Calculated properties

Task: estimate the rev-vdW-DF2 result for a sheet of CdCl2 (R-3m) (2 layers).
Answer: effective mass of electrons 0.40 m_e

Q: What does r2SCAN+D3(BJ) give for In3GaS4 (Cm, monoclinic)?
A: The effective mass of electrons is 0.19 m_e.

Q: What does HISS give for a two-dimensional crystal of YBr3 (R-3, rhombohedral) (3-layer)?
A: The effective mass of electrons is 1.06 m_e.

Task: estimate the mBJ result for Cs4TeSe5 (Cm).
Answer: effective mass of electrons 0.61 m_e

Task: estimate the r²SCAN result for NaLi2Sc6Nb3N12 (Fmm2, orthorhombic).
Answer: effective mass of electrons 0.53 m_e

Task: estimate the rVV10 result for a sheet of InSb3S2Te4 (P1) (2 layers).
Answer: effective mass of electrons 0.38 m_e

Q: What does PBEsol give for BaSnPbTe3 (C2/m, monoclinic)?
A: The effective mass of electrons is 0.17 m_e.

Task: estimate the r²SCAN result for In2AlGaO6 (Cm, monoclinic).
Answer: effective mass of electrons 0.28 m_e

Q: What does r2SCAN+D3(BJ) give for BiSb3S2Se4 (Pm, monoclinic)?
A: The effective mass of electrons is 0.15 m_e.

Task: estimate the OFR2 result for In2Bi2SSeTe4 (Cm, monoclinic).
Answer: effective mass of electrons 0.22 m_e

Q: What does TASK give for BeCd2SeTe2 (Imm2, orthorhombic)?
A: The effective mass of electrons is 0.18 m_e.

Q: What does AM05 give for CaYPS (R3m, rhombohedral) (remark: doubtful)?
A: The effective mass of electrons is 0.29 m_e.

Task: estimate the r²SCAN result for MgZnSe2 (Cmmm, orthorhombic).
Answer: effective mass of electrons 0.18 m_e

Q: What does PBEsol give for ZnP2 (Pna21, orthorhombic)?
A: The effective mass of electrons is 0.49 m_e.

Task: estimate the TASK result for LiZnCdGaSe4 (I-4, tetragonal).
Answer: effective mass of electrons 0.23 m_e

Task: estimate the PBEsol+D3 result for a two-dimensional crystal of AsSeCl (C2/m, monoclinic) (thickness 1 layer) (remark: doubtful).
Answer: effective mass of electrons 0.26 m_e

Task: estimate the HSE06+D3(BJ) result for a two-dimensional crystal of W2Se3Te (P2/m, monoclinic) (2-layer).
Answer: effective mass of electrons 0.46 m_e

Task: estimate the HSE06 result for KNa2YBr3Cl3 (P1, triclinic) (remark: doubtful).
Answer: effective mass of electrons 0.41 m_e

Q: What does AK13 give for LiH3Si2O6 (Fdd2, orthorhombic)?
A: The effective mass of electrons is 0.68 m_e.

Q: What does WC give for B6Sb (R-3m, rhombohedral)?
A: The effective mass of electrons is 0.22 m_e.

Q: What does HLE17 give for a two-dimensional crystal of C3NH5Br (P-1, triclinic) (2-layer) (remark: doubtful)?
A: The effective mass of electrons is 4.03 m_e.

Q: What does rev-vdW-DF2 give for Ba4SbTe2Br (I4/mmm, tetragonal) (remark: doubtful)?
A: The effective mass of electrons is 0.36 m_e.

Task: estimate the PBEsol result for Rb2SrSn2Se4 (C2/m, monoclinic).
Answer: effective mass of electrons 0.30 m_e

Q: What does optB88-vdW give for Al2AsSb (Pmc21, orthorhombic)?
A: The effective mass of electrons is 0.11 m_e.